Simulation summary

bare TiN(100) versus amorphous Si3N4 with 4.3 NH2 and 4.3 NH per nm², initial uptake of tricarbonyl(trimethylenemethane)ruthenium after the inhibitor pyridine (100 Pa; a full layer wherever it stays), precursor at 10 Pa / transition-state theory on r2SCAN+rVV10 (no better than guessing on published processes) (remark: this method missed its lab check on sticking probabilities; first steps on ideal surfaces, not a film's selectivity; one patch of a glass that a learned potential made; the limits are for a further step that takes 1 s or no time; the slab has a lower form; this approach missed its lab check on selectivity; uptake on TiN(100) is rough) / lower bound on log₁₀(r_TiN(100)/r_Si3N4) at 150 °C -20.4 / lower bound on log₁₀(r_TiN(100)/r_Si3N4) at 250 °C -19.0 / lower bound on log₁₀(r_TiN(100)/r_Si3N4) at 350 °C -18.0 / upper bound on log10(r_TiN(100)/r_Si3N4) at 150 °C -9.7 / upper bound on log10(r_TiN(100)/r_Si3N4) at 250 °C -6.4 / upper bound on log10(r_TiN(100)/r_Si3N4) at 350 °C -5.7